Computed values

Co<sub>2</sub>PtNi in Amm2, no. 38, -4.5% biaxial strain in the (100) plane, other dimensions held; PBEsol (remark: doubtful); mean in-plane stress, positive in tension: -34.37 GPa